Simulation summary

ZrTiGe (space group I4/mmm); DFT-PBEsol; lowest q = 0 optical phonon frequency ν_opt (minus sign if imaginary) 115.6 1/cm; ρab (phonon-limited, 300 K) 33.10 micro-ohm cm; c-axis electron-phonon resistivity at 300 K 42.63 micro-ohm cm; e-ph coupling constant 0.455; average distance an electron travels between collisions at 300 K 3.705 nm
TaNbSiC3 (space group P3m1); DFT-PBEsol; lowest q = 0 optical phonon frequency ν_opt (minus sign if imaginary) 67.30 1/cm
intermetallic AuAg (space group C2/m, no. 12); DFT-PBEsol; volume per atom 17 Å3/atom
cesium yttrium selenide (CsYSe2) (space group P-3m1, no. 164); DFT-PBEsol; C13 20.02 GPa; C33 83.29 GPa; C44 18.58 GPa; Voigt-Reuss-Hill Poisson ratio ν_VRH 0.266; polycrystalline longitudinal sound velocity 3.627 km/s; transverse sound velocity vt of the polycrystalline aggregate 2.049 km/s